Simulation summary

Compound & Symmetry & Theory & Result & experiment \\
\hline
CaSrCs2Br6 & P21/c & HSE06 & computed least direct gap 5.76 eV & - \\
Fe6GeSb3 & Cmcm & r2SCAN & largest atomic moment 2.93 μB; magnetisation 1.13 T; size of the spin polarisation at Fermi level 35 %; lead of parallel spins over the best other order 7 meV per magnetic atom & - \\
(100)-oriented rock-salt SrTe surface & - & r2SCAN & ionization energy 4.72 eV & - \\
AlV4C3 MAX phase & P63/mmc & r2SCAN & formation energy -0.61 eV/atom & - \\
Nb2TiSi6 & C222 & r2SCAN & net magnetic moment 0.00 μB/atom & - \\
MoYBa2O6 & C2/m & r²SCAN+U & largest atomic moment 0.52 μB; magnetisation 0.00 T; lead of parallel spins over the best other order -12 meV per magnetic atom & - \\
Zn4S3Cl2 & I-4m2 & r²SCAN+rVV10 & formation energy -1.12 eV/atom & - \\
(010)-oriented Ga3CdY2Ge surface & Cmcm & r2SCAN & surface energy 0.73 J/m2 & - \\
WO3 & P6mm & HSE06 & computed band gap 3.75 eV & WO3 (phase not stated): band gap = 2.8 eV (orthorhombic) \\
AlFe4Si3 & P4/mmm & r2SCAN & formation energy -0.29 eV/atom & - \\
Cs3Pt2Se4 & C2/c & PBEsol & formation energy -0.79 eV/atom & - \\
PdMo & P4/nmm & PBEsol & bulk modulus 244 GPa & - \\